## HfZrS$_{4}$ (space group P-4m2)
PBE results
volume: 20.7 Å^3/atom

## Zr$_{3}$TiN$_{4}$ (space group R-3m), (0001) in-plane biaxial strain of -3%, no out-of-plane cell relaxation
PBEsol results
electronic density of states near the Fermi level (within about 0.2 eV): 0.304 states/eV per atom
E(ε) − E(0): 42.08 meV per atom
mean in-plane stress σ$_{∥}$ (positive = tensile): -21.45 GPa

## WMoN$_{2}$ (space group P-3m1)
PBE results
remark: without LO-TO splitting
maximum zone-center phonon frequency (no LO-TO splitting): 595 1/cm

## BaCaRu$_{2}$O$_{6}$ (space group P4/mmm)
MACE-MPA-0 (machine-learned potential) results
frequency of the lowest Γ-point optical mode (negative values denote imaginary frequencies): -98.84 1/cm